PET-OMat-S (machine-learned potential) predicts that BeZnTe2 (P-4m2) (+1.6% uniaxial strain along [110]) has an energy relative to the unstrained structure of 1.176 meV/atom and a uniaxial tensile stress (negative in compression) of 0.891 GPa.
GFN1-xTB (tight binding) predicts that 8H-SiC (+1.5% uniaxial strain along [1-100]) has an energy relative to the unstrained structure of 2.749 meV/atom and a uniaxial tensile stress (negative in compression) of 5.200 GPa.
r2SCAN meta-GGA gives hexagonal-diamond Ge (P63/mmc) (-1% uniaxial strain along [1-100]) an energy relative to the unstrained structure of 1.039 meV/atom and a uniaxial tensile stress (negative in compression) of -1.463 GPa.
DFT (PBEsol) predicts that KIrS2 (R3m) (+3% uniaxial strain along [0001]) has an energy relative to the unstrained structure of 4.104 meV/atom and a uniaxial tensile stress (negative in compression) of 2.371 GPa.